Computed values

Ba6PdS5 in #12, at 600 K by r2SCAN+rVV10 -> 50% thermal conductivity accumulation frequency 33 cm⁻¹, 90% thermal conductivity accumulation frequency 75 cm⁻¹
CdBe2Se3 in #43, at 300 K by r2SCAN -> 50% thermal conductivity accumulation frequency 33 cm⁻¹, 90% thermal conductivity accumulation frequency 108 cm⁻¹
BaSnTeO6 in P-31c, at 300 K by r2SCAN -> 50% thermal conductivity accumulation frequency 63 cm⁻¹, 90% thermal conductivity accumulation frequency 201 cm⁻¹
K2ThSeS2 in C2/m, at 300 K by r2SCAN+rVV10 -> 50% thermal conductivity accumulation frequency 41 cm⁻¹, 90% thermal conductivity accumulation frequency 133 cm⁻¹
lithium hexahydroxostannate in #14, at 300 K by r2SCAN -> 50% thermal conductivity accumulation frequency 59 cm⁻¹, 90% thermal conductivity accumulation frequency 152 cm⁻¹
CsMnP in P4/nmm, at 300 K by r2SCAN+rVV10 -> 50% thermal conductivity accumulation frequency 43 cm⁻¹, 90% thermal conductivity accumulation frequency 155 cm⁻¹
clinopyroxene CaNiGe2O6, at 300 K by r2SCAN+U -> 50% thermal conductivity accumulation frequency 70 cm⁻¹, 90% thermal conductivity accumulation frequency 200 cm⁻¹
K3HoSi2O7 in #193, at 300 K by r2SCAN -> 50% thermal conductivity accumulation frequency 51 cm⁻¹, 90% thermal conductivity accumulation frequency 232 cm⁻¹
Sr2HoNbO6 in P21/c, at 600 K by r2SCAN -> 50% thermal conductivity accumulation frequency 60 cm⁻¹, 90% thermal conductivity accumulation frequency 216 cm⁻¹
BaRhAsO6 in P312, at 300 K by r2SCAN -> 50% thermal conductivity accumulation frequency 67 cm⁻¹, 90% thermal conductivity accumulation frequency 198 cm⁻¹
Sr3Te2Se in #71, at 300 K by r2SCAN+rVV10 -> 50% thermal conductivity accumulation frequency 53 cm⁻¹, 90% thermal conductivity accumulation frequency 99 cm⁻¹
CaNi2O4 in P2/c, at 300 K by r2SCAN+U -> 50% thermal conductivity accumulation frequency 82 cm⁻¹, 90% thermal conductivity accumulation frequency 219 cm⁻¹
CaZrN2 in R-3m, at 600 K by r2SCAN -> 50% thermal conductivity accumulation frequency 131 cm⁻¹, 90% thermal conductivity accumulation frequency 323 cm⁻¹
ZnInGaS4 in #82, at 600 K by r2SCAN -> 50% thermal conductivity accumulation frequency 43 cm⁻¹, 90% thermal conductivity accumulation frequency 70 cm⁻¹
fergusonite lutetium tantalate in #15, at 600 K by r2SCAN -> 50% thermal conductivity accumulation frequency 69 cm⁻¹, 90% thermal conductivity accumulation frequency 389 cm⁻¹
kappa-alumina, at 300 K by r2SCAN -> 50% thermal conductivity accumulation frequency 110 cm⁻¹, 90% thermal conductivity accumulation frequency 308 cm⁻¹